Simulation summary

According to ωB97M-V//r2SCAN+rVV10, NH3 adsorbed on an amorphous SiO2 surface carrying 4.1 F per nm² (undissociated, 0.69 molecules/nm²) (remark: not checked against measurements; one small patch, and a learned potential made the glass; the surface is metastable, as it has a lower form) has an adsorption energy (negative if bound) of -0.57 eV.
According to optB88-vdW//rev-vdW-DF2, the reaction CH3CH* → CH2CH* + H* on Co(0001) (remark: the same calculation in rev-vdW-DF2 missed its lab check) has an activation energy from the adsorbed reactant of 0.47 eV.
At the a collision-limit estimate on ωB97M(2)//PBE0-D3(BJ) with Lindemann falloff level, the gas-phase reaction Al(Me-amd)(CH3)2 → Al(Me-amd)(CH3) + CH3 (Me-amd: N,N'-dimethylacetamidinate) (remark: not checked against measurements) shows a log10 of the upper-bound rate coefficient in s⁻¹ (300 °C, 100 Pa N2 buffer gas) of -14.5.
At the ωB97M-V//ωB97X-D3(BJ) level, the gas-phase dissociative ionization e⁻ + ZrCl(OMe) → Zr(OMe) + Cl⁺ + 2 e⁻ (remark: not checked against measurements; a ground state's spin is unsure) shows a thermochemical onset at 0 K of 18.07 eV.
At the r2SCAN meta-GGA level, substitutional Al in Si shows a number of unpaired electrons per defect of charge 0 of 1, a number of unpaired electrons per defect of charge -1 of 0.0 and a μ_Al in the PAW sphere at defect charge state q = 0 of 0.02 μB.
According to PBE0-D3(BJ)/SMD//B3LYP-D4, the Si–O bond-breaking reaction of water with Si(OH)F2-OSiH3 (a cluster mimicking SiO2) promoted by H2PO4⁻(aq) (3 additional explicit water molecules, 1 M etchant, associative mechanism) (remark: this method missed its lab check) has a largest free energy barrier at 25 °C measured from the reactants or any preceding minimum of 35.0 kJ/mol and a log10 of the Eyring rate constant per bond (s⁻¹) at 25 °C and 1 M etchant of 6.7.
At the r2SCAN meta-GGA level, lutetium iridium silicide (LuIrSi) (space group Pnma) (structure optimized with r2SCAN, axes chosen so that c > a > b) shows a (ρ₀λ)_a, constant mean free path of 45.0 ×10⁻¹⁶ Ω m², a (ρ₀λ)_b, constant mean free path of 24.7 ×10⁻¹⁶ Ω m², a ρ₀λ product along c (constant mean free path approximation) of 31.2 ×10⁻¹⁶ Ω m² and a resistivity-mean free path product ρλ in the constant-λ approximation (from the orientationally averaged conductivity) of 31.6 ×10⁻¹⁶ Ω m².
At the transition-state theory on rev-vdW-DF2//r2SCAN+rVV10 level, the reaction [C5H9O2]* + HfCl4 → Cl* + [C5H9O2]HfCl3 at a full inhibitor layer of pivalic acid (bound by tBuCOOH + NH2* → C5H9O2* + NH3; 3.4 per nm²) on a-Si3N4 with an areal density of 4.3 per nm² for NH2 and 4.3 per nm² for NH (surface cell area 1.16 nm², p = 10 Pa) (remark: not checked against measurements; from a constrained structure, not a true saddle; its edge-sharing tetrahedra may be unusually reactive; one patch of a glass that a learned potential made; the final products' energy is unknown; the slab has a lower form; with estimated vibrations) shows a log10(r_net / s⁻¹) per site at 150 °C, competing reactions neglected of -43.3, a log10(r_net / s⁻¹) per site at 250 °C, competing reactions neglected of -35.4 and a log10(r_net / s⁻¹) per site at 350 °C, competing reactions neglected of -30.0.
At the scalar-relativistic r2SCAN level, the isolated neutral Al–Sb diatomic system (lowest-lying state found, classical elastic scattering, repulsive part of the interaction, Al initially at rest, vs. Sb lab kinetic energy) (remark: not checked against measurements; the basis may hold a barely bound electron too tightly) shows a Sn at 16538 eV of 2780 eV Å².
According to B2GP-PLYP-D3(BJ)//ωB97X-D3(BJ), the gas-phase ion-pair formation e⁻ + InMe2Et → InMeEt⁺ + CH3⁻ + e⁻ (remark: not checked against measurements) has a thermochemical onset at 0 K of 8.35 eV.
At the harmonic transition-state theory on RPBE//rev-vdW-DF2 level, the SiO dissociation step on Co/Si-terminated CoSi(100) (SiO(a) → O(a) + Si(a)) shows a log₁₀ of the forward rate constant kf (s⁻¹) at 200 °C of 7.7, a log₁₀ of the forward rate constant kf (s⁻¹) at 300 °C of 8.6, a log₁₀ of the forward rate constant kf (s⁻¹) at 400 °C of 9.3, a log10 kb (s⁻¹ per site, unit coverages) at 300 °C of 13.0 and a log10 of the fraction of gas-phase collisions with the surface that lead to reaction at 300 °C of 0.0.
According to r2SCAN meta-GGA, a pair made of Si incorporated on the Ga sublattice and the O self-interstitial in indium gallium zinc oxide (InGaZnO4) (space group P2/m) (Ga and Zn ordered in rows, charge +1, on the O site with 1 Ga at 1.94 Å and 3 In at 2.21 to 2.23 Å, atom: Si with 5 O at 1.70 to 1.81 Å, part of the defect) has a Si Bader charge q (ground state) of 3.21 e.
According to rev-vdW-DF2, CHNH2* decomposition to CNH2* + H* on the Si termination of C49-TiSi2(021) in the a < c < b cell setting has a C–H distance in the transition state, breaking bond of 1.58 angstrom, a magnitude of the TS imaginary frequency with the slab atoms held fixed of 1051 cm^-1, a net charge on the adsorbate at the saddle point (Bader partitioning) of -1.29 e and a ZPE correction to Ea,fwd of -0.17 eV.
At the r2SCAN meta-GGA level, an In atom (bonded to 5 O; 3.73 Å from the defect) at interstitial H (charge -1; as H on metal; nearest metals Zn at 1.6 Å, In at 1.8 Å, In at 3.0 Å, Ga at 3.2 Å and In at 3.2 Å) in amorphous 4:1:1 indium-gallium-zinc oxide (remark: not checked against measurements; a learned potential made the glass; usually not the lowest form at this charge; without the cell's charged background, about 0.2 eV higher per unit of positive charge; with the core hole its sign may differ) shows an initial-state In 1s binding energy relative to the average for indium in the defect-free film of 0.12 eV and an In 1s binding energy shift in the initial-state approximation, relative to the same atom without the defect of 0.04 eV.
At the ωB97X-D3(BJ) level, gas-phase H2 activation by CuI through oxidative addition to yield CuH2I (remark: a species has a lower, rearranged form; the path may end in a higher isomer of the product; a species is a high-lying triplet, not what would really form) shows an internuclear distance R(H–H) of the broken bond in the product structure of 3.13 angstrom, a product-state H–H bond order from Mayer analysis (bond broken in the reaction) of 0.04, a Cu-H distance (shorter new bond in the product) of 1.52 Å, a Cu-H Mayer bond order (shorter new bond in the product) of 0.72, a Cu-H distance (longer new bond in the product) of 1.62 Å and a Cu-H Mayer bond order (longer new bond in the product) of 0.56.
According to B2GP-PLYP-D3(BJ)//ωB97X-D3(BJ), the gas-phase dissociative ionization e⁻ + Ga(NMe3) → Ga + NMe3⁺ + 2 e⁻ (remark: not checked against measurements) has a thermochemical onset at 0 K of 8.27 eV.